First-principles data

[r²SCAN] amorphous InGaZnO4, Zn atom (bonded to 4 O; to 5 O without the defect; 3.99 Å from the defect) at interstitial H (charge -1; as H on metal; nearest metals Ga at 1.6 Å, Zn at 1.8 Å, Zn at 2.9 Å, Zn at 3.2 Å and Zn at 3.3 Å) (remark: such values missed their lab check; a learned potential made the glass; the structure isn't a minimum in HSE06; usually not the lowest form at this charge): ⁶⁷Zn quadrupole coupling constant (C_Q) = 19.3 MHz, asymmetry parameter of the nuclear quadrupole interaction = 0.21